| Compound | Space group | System | Theory | Remark | Result |
|---|---|---|---|---|---|
| cubic nickel gallium germanide (NiGaGe) | #216 | Hᵢ defect | DFT (r2SCAN) | - | E_b of one added H atom -0.92 eV; volume occupied by a single inserted H atom 4.4 Å^3; change in total cell magnetisation on addition of one hydrogen atom 0.00 μ_B |
| hexagonal LaPdIn intermetallic | #189 | - | DFT (r2SCAN) | - | D_calc 8.23 g/cm3; decomposition energy ΔE_d (compound minus competing phases) -45 meV per atom; cohesive energy of the solid 4.36 eV/atom; electronic DOS g(E_F) 0.91 per eV per atom |
| tetragonal CsIr₄Ga₃ intermetallic | #123 | - | r2SCAN+rVV10 | - | shear modulus 18 GPa; Young's modulus 47 GPa |
| tetragonal strontium nitride (Sr₃N₈) | #123 | - | r2SCAN+rVV10 | - | B_0 48 GPa |
| orthorhombic La₃PTe₂ | #71 | - | DFT (r2SCAN) | - | D_calc 6.07 g/cm3; decomposition energy ΔE_d (compound minus competing phases) 22 meV per atom; cohesive energy of the solid 5.15 eV/atom; electronic DOS g(E_F) 0.49 per eV per atom |
| tetragonal hafnium palladium antimonide (HfPd₅Sb₂) | #139 | - | DFT (r2SCAN) | - | D_calc 9.82 g/cm3; decomposition energy ΔE_d (compound minus competing phases) 61 meV per atom; cohesive energy of the solid 4.59 eV/atom; electronic DOS g(E_F) 0.30 per eV per atom |
| monoclinic lanthanum aluminum ruthenium oxide (La₂AlRuO₆) | #14 | - | DFT (r2SCAN) | - | D_calc 7.08 g/cm3; decomposition energy ΔE_d (compound minus competing phases) 51 meV per atom; cohesive energy of the solid 6.46 eV/atom |
| tetragonal Nb₄SeS | #99 | - | r2SCAN+rVV10 | - | B_0 91 GPa |
| monoclinic HfNb₄C₃NH(30-1) | #8 | - | DFT (r2SCAN) | - | surface formation energy 1.80 J m-2 |
| orthorhombic lithium cobalt oxide (LiCo₂O₄) | #74 | - | r2SCAN+U | - | V/N 9.1 Å³ per atom |
| monoclinic palladium platinum bismuth antimonide (PdPtBi₂Sb₂) | #4 | (001) slab | DFT (r2SCAN) | - | surface formation energy 0.63 J m-2 |
| monoclinic Zr₄As₂O₁₃ | #5 | - | DFT (r2SCAN) | - | D_calc 4.39 g/cm3; decomposition energy ΔE_d (compound minus competing phases) 164 meV per atom; cohesive energy of the solid 6.15 eV/atom |
| hexagonal Mo₂Ti₃GeC₄ | #194 | - | DFT (PBEsol) | - | formation energy -0.66 eV/atom |
| monoclinic hafnium chromium carbide (Hf₃CrC₃) | #8 | - | DFT (r2SCAN) | - | V/N 13.4 Å³ per atom |
| CsHf12B16Sb8 | P-3m1 | - | r2SCAN+rVV10 | - | B_0 66 GPa |
| Ba2YBiO6 | R-3 | - | hybrid DFT (HSE06) | - | computed E_g (direct) 3.99 eV; computed SOC-corrected band gap 4.03 eV; D_calc 7.07 g/cm3; decomposition energy ΔE_d (compound minus competing phases) -80 meV per atom |
| BeCN2 | Pnma | - | DFT (r2SCAN) | - | D_calc 2.15 g/cm3; decomposition energy ΔE_d (compound minus competing phases) 43 meV per atom; cohesive energy of the solid 5.79 eV/atom |
| orthorhombic Si₁₅O₈N₁₄(100) | #36 | - | DFT (r2SCAN) | - | ionization energy 6.87 eV |
| monoclinic Al₄B₆O₁₅ | #4 | - | G₀W₀@r2SCAN | - | computed E_g^QP (G₀W₀) 8.51 eV |
| orthorhombic vanadium osmium boride (V₂OsB₂) | #65 | non-spin-polarized | DFT (r2SCAN) | - | computed energy band gap 0.00 eV |
| tetragonal CaSr₂BN₃ | #123 | - | DFT (r2SCAN) | - | D_calc 3.85 g/cm3; cohesive energy of the solid 4.89 eV/atom |
| trigonal copper scandium sulfide (CuScS₂) | #156 | - | r2SCAN+rVV10 | - | B_0 94 GPa |
| monoclinic Ir₂Ga intermetallic | #6 | - | r2SCAN, harmonic | - | lowest Γ-point optical phonon frequency (r2SCAN, negative if imaginary) 28 cm^-1; r2SCAN frequency of the highest-lying Γ phonon before the LO-TO correction 270 cm^-1; lowest r2SCAN vibrational frequency among modes that double the unit cell (negative for an imaginary mode) 17 cm^-1; softest unstable phonon frequency calculated with the r2SCAN functional (negative, or 0 if there is none) 0 cm^-1; ω_max (r2SCAN) 271 cm^-1; average phonon frequency ⟨ω⟩ calculated with r2SCAN 147 cm^-1 |
| Na2BiTaO6 | P21/c | - | r2SCAN+rVV10 | - | formation energy -2.11 eV/atom |
| monoclinic LiKSi₁₀O₂₁ | #13 | - | r2SCAN+rVV10 | - | shear modulus 37 GPa; Young's modulus 86 GPa |
| Ca2PbZrO6 | R-3 | (0001) surface | DFT (r2SCAN) | - | surface formation energy 0.98 J m-2 |
| tetragonal AlAgSiTe₄(100) | #82 | slab: large | the study of adsorption in HSE06+D4 (starting from r2SCAN+rVV10's structures) | at this coverage | H adsorption energy (HSE06+D4) -1.05 eV |
| LiCaMg4Cr4Si5O20(AsO4) | I-4c2 | double counting: following, kelvin: 600 | r2SCAN+DMFT at 600 K, paramagnetic | - | maximum persistent local moment μ_loc (one Cartesian component, paramagnetic DMFT) 2.90 μ_B; largest equal-time local moment ⟨m_z²⟩^(1/2) from dynamical mean-field theory (DMFT) 3.05 μ_B |
| cubic silver iridium oxide (Ag₄Ir₄O₁₃) | #216 | - | DFT (r2SCAN) | - | shear modulus 78 GPa; Young's modulus 200 GPa |
| monoclinic zinc palladium oxide (Zn₁₀PdO₁₂) | #12 | - | hybrid DFT (HSE06) | - | computed SOC-corrected band gap 2.97 eV; D_calc 6.73 g/cm3; decomposition energy ΔE_d (compound minus competing phases) 117 meV per atom |
| monoclinic magnesium titanium boride (MgTi₂B₆) | #12 | - | DFT (PBEsol) | - | D_calc 3.93 g/cm3; decomposition energy ΔE_d (compound minus competing phases) 30 meV per atom; electronic DOS g(E_F) 0.17 per eV per atom |
| orthorhombic tungsten cobalt boride (WCoB) | #62 | (210) slab | RPBE | on (210), next to B, Co and W | RPBE dissociative adsorption energy of N₂ (adjacent fragments) -1.91 eV |